Calculated properties

Formula, Space group, Method, Remark, Result
monoclinic Pd2Ca3Sr2, No. 12, r2SCAN meta-GGA, -, average Bader volume of Sr 26.7 Å³; average Bader volume of Ca 24.7 Å³; average Bader volume of Pd 50.7 Å³
monoclinic RuCoP2, No. 11, r2SCAN meta-GGA, -, minimum Co–P interatomic distance 2.23 Å; minimum Ru–P interatomic distance 2.32 Å
orthorhombic CoKCs2F6, No. 71, r2SCAN+U, -, principal component of the electric field gradient at the cesium site -0.91 ×10²¹ V/m²; EFG asymmetry (Cs) 0.76; modulus of the cesium nuclear quadrupole coupling e²Qq/h 0.076 MHz; maximum cesium nuclear quadrupole resonance (NQR) frequency 0.015 MHz; principal component of the electric field gradient at the potassium site -0.28 ×10²¹ V/m²; EFG asymmetry (K) 0.58
trigonal Sn4Pd9La2, No. 164, r2SCAN meta-GGA, -, density of states at the Fermi level with spin-orbit coupling 0.51 per eV per atom
rhombohedral Co3Zr2Ge, No. 166, r2SCAN meta-GGA, -, intensity reflection coefficient at 450 nm 59 %; intensity reflection coefficient at 550 nm 55 %; intensity reflection coefficient at 633 nm 56 %; intensity reflection coefficient at 650 nm 57 %
Sm3Au3Sb4, I-43d, r2SCAN+rVV10, -, E(VB) − E(VB−1) 0.00 eV
orthorhombic Sn2Ga2Ba3, No. 71, r2SCAN meta-GGA, -, density of states at the Fermi level with spin-orbit coupling 0.32 per eV per atom
triclinic C15H14BrNO, No. 1, r2SCAN+rVV10, -, electron occupation of the 2p subshell per nitrogen atom 3.5; N 2p-band center vs. VBM (occupied states) -3.73 eV; electron occupation of the 4p subshell per bromine atom 5.0; Br 4p-band center vs. VBM (occupied states) -2.89 eV
marcasite-type MnSb2, -, r2SCAN meta-GGA, -, G-modulus 31.4 GPa; tensile modulus 79.0 GPa; ν 0.26; density 6.80 g/cm^3; bulk modulus under hydrostatic loading 51.0 GPa; Ranganathan–Ostoja-Starzewski anisotropy index 1.7
monoclinic VIr2Te6, No. 12, r2SCAN meta-GGA, -, formation energy from the elements -0.38 eV per atom
monoclinic LaPN2, No. 15, HSE06 hybrid DFT, -, calculated direct band gap 2.58 eV; calculated E_gap with SO coupling 1.82 eV
hexagonal ZnAuHf, No. 189, r2SCAN meta-GGA, -, CIELAB lightness L* 80; a* value -1; b* value 5; chroma C* 5
tetragonal Ca3Cs4F10, No. 139, r2SCAN + SOC, -, valence-band spin splitting 0.00 meV; valence-band spin-splitting coefficient α 0.00 eV Å; energy separation of the spin-split conduction bands 0.00 meV; CB spin-splitting coefficient α 0.00 eV Å
tetragonal Pd9CrTe2, No. 123, r2SCAN meta-GGA, -, modulus of the Cr atomic spin moment with SO coupling 3.53 Bohr magnetons
Cr3BO6, Pnma, r2SCAN+U, -, bulk modulus B 219 GPa
cubic CuSbSe, No. 198, r2SCAN meta-GGA, -, "ħω_p (intraband, unscreened) 2.62 eV; ħω of the lowest plasmon 17.75 eV; quasi-static Q_LSPR (−ε_1/ε_2) at 633 nm 0.02; absorptance averaged over the solar spectrum in the opaque limit 42 %; visible transmittance T_vis at a film thickness of 10 nm 25 %; average interband dielectric loss factor ε″ over the 800–2500 nm band 42"
Y3RhGa3Ge2, P-62m, r2SCAN meta-GGA, -, "free-carrier plasma frequency 2.88 eV; rms electron group velocity at E_F 5.10 ×10⁵ m/s; ρ_0 × λ 31.6 ×10⁻¹⁶ Ω m²; ω_p,min 2.71 eV; maximum Drude plasma frequency 3.20 eV; best-axis ρλ 23.2 ×10⁻¹⁶ Ω m²"
triclinic WTmO4Br, No. 2, HSE06 hybrid DFT, 4f levels left out, calculated direct band gap 3.93 eV; calculated E_gap with SO coupling 3.60 eV; calculated lowest direct energy gap with spin–orbit effects 3.85 eV
monoclinic NiBiAc2O6, No. 12, r2SCAN+U, -, g(E_F) 0.13 per eV per atom
rhombohedral Au8Ag6Pt, No. 148, r2SCAN meta-GGA, -, "electron occupation of the 5d subshell per platinum atom 9.3; platinum 5d band centre (filled states only, Fermi level at zero) -2.45 eV; electron occupation of the 4d subshell per silver atom 9.9; silver 4d band centre (filled states only, Fermi level at zero) -4.48 eV; electron occupation of the 5d subshell per gold atom 9.8; gold 5d band centre (filled states only, Fermi level at zero) -4.23 eV"
Cu3(SeO3)2Cl2, P-1, r2SCAN shifted to the HSE06 gap, -, RI at 589 nm (vibration direction 21° from b) 1.86; refractive index at 24° from [001] at a wavelength of 589 nm 2.09; refractive index at 589 nm for light polarized at 15° to a 2.17
rhombohedral YAsO3, No. 148, r2SCAN+rVV10, -, avg. Bader charge (Y) 2.26 e; avg. Bader charge (As) 1.77 e; avg. Bader charge (O) -1.34 e
CuMg5O6, C2/m, r2SCAN meta-GGA, -, m_e*[010] 5.5 mₑ; m_n* at 31° to the bc-plane normal 23 mₑ
tetragonal Al2Ga2Mg, No. 139, r2SCAN meta-GGA, -, nearest-neighbour Ga–Ga distance 2.39 Å; minimum Ga–Al interatomic distance 2.58 Å; minimum Mg–Ga interatomic distance 3.14 Å